PBE gives RbTe2O6 [Fd-3m] (remark: without LO-TO splitting) a maximum zone-center phonon frequency (no LO-TO splitting) of 541 cm^-1. PET-OMat-S (machine-learned potential) gives AlIn3As4 [P-43m] an average volume per atom of 28.0 A^3/atom. PBEsol predicts that L11 PtCo has a ρ of 16.16 g/cm3, a nearest-neighbor distance averaged over all atoms of 2.621 Å, an a of 2.665 Å, a c-axis lattice parameter of 12.73 Å and a ⟨d$_{NN}$⟩ (Co site, 12-fold coordination) of 2.643 Å. Experiment gives PtCo (P4/mmm) a density of 15.7 g/cm³ (permanent-magnet alloy, 76.7 wt% Pt). PBE gives Mg2Zn3S4Se [R3m] a hole effective mass (harmonic mean over directions) of 0.410 m0. PBE+D3(BJ) predicts that tetragonal Li$_{4}$CaN$_{2}$ [I4$_{1}$/amd, No. 141] (-2.4% equibiaxial strain in (001)) has an E$_{strained}$ − E$_{unstrained}$ of 7.725 meV atom⁻¹ and an average in-plane normal stress (+ tensile, − compressive) of -4.259 GPa. PBE gives Cu3Ni [Pm-3m] (remark: doubtful: it includes the strain energy of another functional's geometry) a heat of formation of 0.03 eV/atom. PBE predicts that PtPdSi [F-43m] has a wavenumber of the lowest-lying optical phonon at the Brillouin zone centre (negative if imaginary) of 171.0 cm^-1. PBE predicts that rhombohedral TaTiCSi [R3m, No. 160] has an average volume per atom of 13.6 A^3/atom.